Relaxed structures from a DFT study of the step N-H* + MoO2Cl2 → N-MoO2Cl* + HCl on TiN(111), with a full layer of NH in the places of the next N

They can include metastable forms, forms that only their symmetry keeps from distorting, and reference structures, such as a clean host or a free molecule. Many lattices were held, and may come from another functional. Learned potentials proposed many of the starting structures, and made any amorphous part.

A slab (1 Cl, 11 H, 1 Mo, 48 N, 14 O and 48 Ti atoms), relaxed in r2SCAN+rVV10 with the first 48 atoms held:
123
Lattice="10.3475 0 0 -5.1737 8.9612 0 0 0 22" pbc="T T F"
O 1.725 0 4.75
O 6.898 0 4.75
O -0.862 1.494 4.75
O 4.312 1.494 4.75
O 1.725 2.987 4.75
O 6.898 2.987 4.75
O -0.862 4.481 4.75
O 4.312 4.481 4.75
O -3.449 5.974 4.75
O 1.725 5.974 4.75
O -0.862 7.468 4.75
O 4.312 7.468 4.75
Ti 3.449 0 5.7
Ti 8.623 0 5.7
Ti 0.862 1.494 5.7
Ti 6.036 1.494 5.7
Ti -1.725 2.987 5.7
Ti 3.449 2.987 5.7
Ti 0.862 4.481 5.7
Ti 6.036 4.481 5.7
Ti -1.725 5.974 5.7
Ti 3.449 5.974 5.7
Ti -4.312 7.468 5.7
Ti 0.862 7.468 5.7
N 0 0 6.92
N 5.174 0 6.92
N 2.587 1.494 6.92
N 7.761 1.494 6.92
N 0 2.987 6.92
N 5.174 2.987 6.92
N -2.587 4.481 6.92
N 2.587 4.481 6.92
N 0 5.974 6.92
N 5.174 5.974 6.92
N -2.587 7.468 6.92
N 2.587 7.468 6.92
Ti 1.725 0 8.139
Ti 6.898 0 8.139
Ti -0.862 1.494 8.139
Ti 4.312 1.494 8.139
Ti 1.725 2.987 8.139
Ti 6.898 2.987 8.139
Ti -0.862 4.481 8.139
Ti 4.312 4.481 8.139
Ti -3.449 5.974 8.139
Ti 1.725 5.974 8.139
Ti -0.862 7.468 8.139
Ti 4.312 7.468 8.139
N 8.622 0.003 9.36
N 0.864 1.494 9.36
N 6.036 1.495 9.36
N -1.721 2.987 9.361
N 3.451 2.988 9.36
N 0.864 4.481 9.36
N 6.036 4.48 9.361
N -1.725 5.972 9.361
N 3.448 5.977 9.36
N -4.312 7.467 9.36
N 0.861 7.47 9.36
N -1.726 8.959 9.359
Ti 0.002 0.002 10.576
Ti 5.173 0.005 10.585
Ti 2.593 1.496 10.583
Ti 7.757 1.499 10.588
Ti 0.008 2.988 10.585
Ti 5.177 2.989 10.581
Ti 2.592 4.481 10.582
Ti 7.758 4.477 10.588
Ti 0.001 5.976 10.577
Ti 5.173 5.973 10.584
Ti -2.589 7.465 10.581
Ti 2.584 7.474 10.582
N 1.722 0 11.797
N 6.895 0.004 11.803
N -0.86 1.494 11.797
N 4.314 1.497 11.798
N 1.731 2.988 11.804
N 6.895 2.987 11.803
N -0.86 4.481 11.797
N 4.314 4.479 11.797
N 1.722 5.975 11.797
N 6.896 5.971 11.802
N -0.861 7.467 11.796
N 4.313 7.469 11.796
Ti 3.448 0.003 13.023
Ti 8.623 0.003 13.034
Ti 0.866 1.495 13.045
Ti 6.044 1.481 13.031
Ti -1.724 2.991 13.03
Ti 3.428 2.989 13.022
Ti 0.866 4.486 13.045
Ti 6.044 4.499 13.031
Ti -1.723 5.978 13.035
Ti 3.448 5.978 13.024
Ti 0.86 7.476 13.045
Ti 6.034 7.466 13.046
N 2.582 1.49 14.09
N 7.765 1.489 14.093
N -0.007 2.987 14.1
N -2.582 4.485 14.094
N 2.583 4.485 14.09
N -0.002 5.974 14.103
N 5.169 5.981 14.095
N -2.586 7.471 14.096
N 2.588 7.464 14.095
N -0.005 8.954 14.096
N 5.172 8.96 14.103
N 5.181 2.988 14.201
H 5.074 0.032 15.109
H 2.664 1.443 15.104
H 7.819 1.506 15.109
H -0.009 2.981 15.117
H -2.527 4.455 15.109
H 2.662 4.519 15.105
H 5.077 5.928 15.108
H -0.001 5.973 15.12
H 2.595 7.444 15.112
H -2.582 7.479 15.113
H 5.17 8.953 15.119
Mo 5.136 2.985 16.065
O 4.277 1.594 16.571
O 4.296 4.388 16.572
Cl 7.208 2.972 17.092

A slab (1 Cl, 11 H, 1 Mo, 48 N, 14 O and 48 Ti atoms), relaxed in rev-vdW-DF2 with the first 48 atoms held:
123
Lattice="10.3475 0 0 -5.1737 8.9612 0 0 0 22" pbc="T T F"
O 1.725 0 4.75
O 6.898 0 4.75
O -0.862 1.494 4.75
O 4.312 1.494 4.75
O 1.725 2.987 4.75
O 6.898 2.987 4.75
O -0.862 4.481 4.75
O 4.312 4.481 4.75
O -3.449 5.974 4.75
O 1.725 5.974 4.75
O -0.862 7.468 4.75
O 4.312 7.468 4.75
Ti 3.449 0 5.7
Ti 8.623 0 5.7
Ti 0.862 1.494 5.7
Ti 6.036 1.494 5.7
Ti -1.725 2.987 5.7
Ti 3.449 2.987 5.7
Ti 0.862 4.481 5.7
Ti 6.036 4.481 5.7
Ti -1.725 5.974 5.7
Ti 3.449 5.974 5.7
Ti -4.312 7.468 5.7
Ti 0.862 7.468 5.7
N 0 0 6.92
N 5.174 0 6.92
N 2.587 1.494 6.92
N 7.761 1.494 6.92
N 0 2.987 6.92
N 5.174 2.987 6.92
N -2.587 4.481 6.92
N 2.587 4.481 6.92
N 0 5.974 6.92
N 5.174 5.974 6.92
N -2.587 7.468 6.92
N 2.587 7.468 6.92
Ti 1.725 0 8.139
Ti 6.898 0 8.139
Ti -0.862 1.494 8.139
Ti 4.312 1.494 8.139
Ti 1.725 2.987 8.139
Ti 6.898 2.987 8.139
Ti -0.862 4.481 8.139
Ti 4.312 4.481 8.139
Ti -3.449 5.974 8.139
Ti 1.725 5.974 8.139
Ti -0.862 7.468 8.139
Ti 4.312 7.468 8.139
N 8.622 0.003 9.363
N 0.864 1.495 9.363
N 6.036 1.495 9.363
N -1.721 2.987 9.364
N 3.451 2.988 9.363
N 0.864 4.481 9.363
N 6.036 4.48 9.364
N -1.725 5.972 9.363
N 3.448 5.977 9.362
N -4.312 7.467 9.362
N 0.861 7.47 9.362
N -1.725 8.959 9.362
Ti 0.002 0.002 10.582
Ti 5.173 0.005 10.59
Ti 2.593 1.496 10.588
Ti 7.758 1.499 10.593
Ti 0.008 2.989 10.59
Ti 5.177 2.989 10.588
Ti 2.592 4.481 10.588
Ti 7.758 4.477 10.594
Ti 0.001 5.976 10.583
Ti 5.173 5.973 10.59
Ti -2.589 7.465 10.587
Ti 2.584 7.474 10.587
N 1.722 0 11.803
N 6.895 0.005 11.809
N -0.86 1.494 11.803
N 4.315 1.498 11.806
N 1.731 2.988 11.811
N 6.894 2.988 11.81
N -0.86 4.482 11.804
N 4.314 4.478 11.805
N 1.722 5.975 11.803
N 6.895 5.971 11.809
N -0.861 7.468 11.802
N 4.313 7.469 11.802
Ti 3.448 0.002 13.026
Ti 8.624 0.002 13.038
Ti 0.865 1.495 13.049
Ti 6.044 1.479 13.04
Ti -1.724 2.99 13.033
Ti 3.427 2.989 13.03
Ti 0.865 4.485 13.049
Ti 6.045 4.5 13.04
Ti -1.723 5.978 13.039
Ti 3.448 5.977 13.026
Ti 0.861 7.475 13.049
Ti 6.034 7.467 13.05
N 10.345 -0.001 14.121
N 2.582 1.49 14.107
N 7.766 1.489 14.11
N -0.007 2.987 14.118
N -2.582 4.486 14.111
N 2.582 4.485 14.107
N -0.002 5.975 14.122
N 5.169 5.981 14.113
N -2.585 7.472 14.114
N 2.589 7.464 14.113
N -0.005 8.954 14.114
N 5.179 2.988 14.224
H 5.074 0.032 15.136
H 2.663 1.444 15.131
H 7.82 1.506 15.135
H -0.008 2.982 15.144
H -2.526 4.457 15.136
H 2.661 4.52 15.132
H 5.077 5.929 15.135
H 0 5.974 15.147
H 2.596 7.445 15.139
H -2.581 7.48 15.14
H 5.17 8.953 15.147
Mo 5.139 2.984 16.094
O 4.273 1.583 16.6
O 4.292 4.397 16.602
Cl 7.221 2.97 17.112

A slab (1 Cl, 11 H, 1 Mo, 48 N, 14 O and 48 Ti atoms), relaxed in PBEsol with the first 48 atoms held:
123
Lattice="10.3475 0 0 -5.1737 8.9612 0 0 0 22" pbc="T T F"
O 1.725 0 4.75
O 6.898 0 4.75
O -0.862 1.494 4.75
O 4.312 1.494 4.75
O 1.725 2.987 4.75
O 6.898 2.987 4.75
O -0.862 4.481 4.75
O 4.312 4.481 4.75
O -3.449 5.974 4.75
O 1.725 5.974 4.75
O -0.862 7.468 4.75
O 4.312 7.468 4.75
Ti 3.449 0 5.7
Ti 8.623 0 5.7
Ti 0.862 1.494 5.7
Ti 6.036 1.494 5.7
Ti -1.725 2.987 5.7
Ti 3.449 2.987 5.7
Ti 0.862 4.481 5.7
Ti 6.036 4.481 5.7
Ti -1.725 5.974 5.7
Ti 3.449 5.974 5.7
Ti -4.312 7.468 5.7
Ti 0.862 7.468 5.7
N 0 0 6.92
N 5.174 0 6.92
N 2.587 1.494 6.92
N 7.761 1.494 6.92
N 0 2.987 6.92
N 5.174 2.987 6.92
N -2.587 4.481 6.92
N 2.587 4.481 6.92
N 0 5.974 6.92
N 5.174 5.974 6.92
N -2.587 7.468 6.92
N 2.587 7.468 6.92
Ti 1.725 0 8.139
Ti 6.898 0 8.139
Ti -0.862 1.494 8.139
Ti 4.312 1.494 8.139
Ti 1.725 2.987 8.139
Ti 6.898 2.987 8.139
Ti -0.862 4.481 8.139
Ti 4.312 4.481 8.139
Ti -3.449 5.974 8.139
Ti 1.725 5.974 8.139
Ti -0.862 7.468 8.139
Ti 4.312 7.468 8.139
N 8.623 0.003 9.346
N 0.864 1.495 9.346
N 6.037 1.496 9.346
N -1.72 2.988 9.347
N 3.452 2.988 9.345
N 0.864 4.482 9.346
N 6.037 4.481 9.346
N -1.724 5.973 9.347
N 3.448 5.979 9.346
N -4.312 7.468 9.346
N 0.862 7.47 9.345
N -1.725 8.96 9.345
Ti 0.003 0.003 10.556
Ti 5.174 0.006 10.562
Ti 2.593 1.497 10.56
Ti 7.759 1.5 10.565
Ti 0.009 2.99 10.564
Ti 5.177 2.99 10.557
Ti 2.592 4.482 10.559
Ti 7.759 4.479 10.565
Ti 0.002 5.978 10.557
Ti 5.174 5.975 10.561
Ti -2.588 7.466 10.561
Ti 2.585 7.476 10.561
N 1.722 0.001 11.766
N 6.896 0.006 11.772
N -0.859 1.495 11.766
N 4.315 1.499 11.764
N 1.732 2.989 11.772
N 6.895 2.989 11.77
N -0.859 4.483 11.766
N 4.315 4.479 11.763
N 1.723 5.977 11.766
N 6.896 5.972 11.771
N -0.861 7.468 11.765
N 4.314 7.471 11.765
Ti 3.448 0.003 12.974
Ti 8.624 0.006 12.992
Ti 0.868 1.495 13.002
Ti 6.047 1.479 12.985
Ti -1.721 2.992 12.982
Ti 3.425 2.99 12.975
Ti 0.868 4.488 13.001
Ti 6.047 4.504 12.986
Ti -1.722 5.978 12.992
Ti 3.448 5.981 12.975
Ti 0.86 7.478 13.002
Ti 6.034 7.467 13.002
N 2.585 1.492 14.048
N 2.586 4.487 14.048
N -0.001 0.001 14.062
N 7.766 1.493 14.053
N -0.005 2.989 14.057
N -2.582 4.485 14.053
N -0.001 5.977 14.062
N 5.169 5.981 14.054
N -2.585 7.473 14.053
N 2.589 7.466 14.053
N -0.005 8.958 14.055
N 5.18 2.99 14.156
H 5.06 0.068 15.075
H 2.702 1.451 15.071
H 7.804 1.535 15.079
H -0.005 2.983 15.082
H -2.543 4.431 15.078
H 2.7 4.515 15.071
H 5.061 5.896 15.074
H 0.001 5.975 15.087
H 2.595 7.445 15.077
H -2.581 7.481 15.078
H 5.174 8.952 15.087
Mo 5.134 2.987 16.012
O 4.272 1.59 16.512
O 4.282 4.391 16.512
Cl 7.197 2.981 17.034
